First-principles data

PBEsol run on Ti4C3 (R3m) finished: D(E) averaged from about 0.2 eV below to about 0.2 eV above EF = 0.392 states/eV per atom
PW91 run on niobium carbide (P-6m2) finished: D(E) averaged from about 0.2 eV below to about 0.2 eV above EF = 0.833 states/eV per atom, mean carrier speed at the Fermi energy = 3.581 10⁵ m/s
PBEsol run on Pt2SnSi (Pmc21) finished: D(E) averaged from about 0.2 eV below to about 0.2 eV above EF = 0.246 states/eV per atom
WC run on HfTiSi2 (P21/m), +2.4% biaxial strain parallel to (001) finished: D(E) averaged from about 0.2 eV below to about 0.2 eV above EF = 0.295 states/eV per atom
PBEsol run on ZrTaMn (Imma), -2% biaxial strain parallel to (010) finished: D(E) averaged from about 0.2 eV below to about 0.2 eV above EF = 0.779 states/eV per atom
LDA run on beta-NiGa finished: D(E) averaged from about 0.2 eV below to about 0.2 eV above EF = 0.406 states/eV per atom, mean carrier speed at the Fermi energy = 7.643 10⁵ m/s
PW91 run on HFeSe2 (Pnnm) (remark: doubtful) finished: D(E) averaged from about 0.2 eV below to about 0.2 eV above EF = 0.458 states/eV per atom
LDA run on CaCu2Si2 (I4/mmm) finished: D(E) averaged from about 0.2 eV below to about 0.2 eV above EF = 0.297 states/eV per atom
WC run on FeCoPtNi (Pmmm) finished: D(E) averaged from about 0.2 eV below to about 0.2 eV above EF = 0.709 states/eV per atom, spin polarization near the Fermi level = -51.84 %, highest spin moment of any atom = 2.850 μ_B
rev-vdW-DF2 run on Ir3Co7 (P3m1) finished: D(E) averaged from about 0.2 eV below to about 0.2 eV above EF = 1.070 states/eV per atom, spin polarization near the Fermi level = -22.47 %, highest spin moment of any atom = 1.645 μ_B
LAK run on Ag2NiSn (F-43m), uniaxial strain ε = -1.5% along [001] finished: D(E) averaged from about 0.2 eV below to about 0.2 eV above EF = 0.378 states/eV per atom, mean carrier speed at the Fermi energy = 8.931 10⁵ m/s
PBEsol run on Cr2TiS4 (C2/m) finished: D(E) averaged from about 0.2 eV below to about 0.2 eV above EF = 0.517 states/eV per atom, spin polarization near the Fermi level = 27.24 %, highest spin moment of any atom = 2.410 μ_B
PBE+SOC run on Re3N (P-6m2) finished: D(E) averaged from about 0.2 eV below to about 0.2 eV above EF = 0.454 states/eV per atom, mean carrier speed at the Fermi energy = 5.684 10⁵ m/s
r²SCAN run on TaSiC2 (P3m1) finished: D(E) averaged from about 0.2 eV below to about 0.2 eV above EF = 0.181 states/eV per atom, GH = 101.4 GPa, isotropic Young's modulus in the Voigt–Reuss–Hill (VRH) scheme = 262.9 GPa, elastic stiffness constant C11 = 399.4 GPa, elastic stiffness constant C12 = 112.9 GPa, elastic stiffness constant C13 = 121.4 GPa
LDA run on PtNiS2 (R3m) finished: D(E) averaged from about 0.2 eV below to about 0.2 eV above EF = 0.558 states/eV per atom, mean carrier speed at the Fermi energy = 5.079 10⁵ m/s
PBE run on ω-tantalum (remark: doubtful: the average over energy may be far from the value at the Fermi level itself, and can even change the other way) finished: D(E) averaged from about 0.2 eV below to about 0.2 eV above EF = 1.080 states/eV per atom